CsSnI<sub>2</sub>Br [No. 123], (001) plane strained biaxially by +2.4%, remaining dimensions unchanged by LDA (remark: doubtful) => energy relative to the unstrained cell 7.766 meV/atom
Li<sub>2</sub>BiNbO<sub>6</sub> [No. 38], +3% strain along the [010] axis, no transverse cell relaxation by PBEsol => energy relative to the unstrained cell 3.681 meV/atom, uniaxial stress, positive in tension 2.383 GPa
CaCl2-type CaBr<sub>2</sub>, +1% strain applied along the [010] axis by PET-OMat-S (machine-learned potential) => energy relative to the unstrained cell 0.375 meV/atom, uniaxial stress, positive in tension 0.114 GPa
Ag<sub>5</sub>FCl<sub>4</sub> [No. 139], +3% isotropic strain within the (100) plane by PBEsol => energy relative to the unstrained cell 5.287 meV/atom, mean in-plane stress, positive in tension 1.435 GPa